- CrPS4, sheet: LDA calculated band gap 0.55 eV
- PbCuHf [Pnma, no. 62], -2% biaxial strain in the (100) plane: r2SCAN unit-cell edge length a 7.004 angstrom, lattice parameter b 3.920 angstrom, c lattice constant 8.284 angstrom, calculated density 13.12 g/cm^3, average nearest-neighbour interatomic distance 2.664 angstrom, min. Hf–1NN distance 2.822 angstrom
- SiSn [P-3m1, no. 164], -1% uniaxial strain along [11-20]: HSE06 E(ε) − E(0) 0.997 meV/atom, uniaxial stress (+ tensile, − compressive) -1.168 GPa
- Mg7HgS6Se2 [P3m1, no. 156]: PET-MAD-S 1.6 (machine-learned potential) elastic stiffness constant C44 16.07 GPa, ν_VRH 0.346, longitudinal sound velocity vl (polycrystalline) 5.048 km s⁻¹, vt (polycrystal) 2.451 km s⁻¹, θD from elastic constants 284.2 K
- Au2AgIn [I4/mmm]: PBEsol (remark: without LO-TO splitting) top zone-centre optical mode 146 1/cm
- Mn2ZnGeO6 [R3, no. 146]: r2SCAN net magnetization 0.20 Bohr magnetons per atom
- CrCsTe2 [R3m, no. 160], at 0.5 GPa: PBEsol+DMFT maximum dynamically screened moment of a d shell in the paramagnetic state 3.377 Bohr magnetons, max. instantaneous d moment 3.575 Bohr magnetons
- In6P3AsSb2 [P3m1, no. 156], +2% uniaxial strain along [0001]: PBEsol E(ε) − E(0) 3.129 meV/atom, uniaxial stress (+ tensile, − compressive) 1.758 GPa
- tungsten disulfide (WS2), 2D form: WC ionisation energy 5.66 eV
- AlWV [P3m1, no. 156]: MACE-MPA-0 (machine-learned potential) formation energy -0.11 eV atom⁻¹
- CaTiN2 [P3m1]: PBEsol electron effective mass m* 2.13 m₀
- UReB4 [Cmmm]: r2SCAN volume per atom 10.2 Å³/atom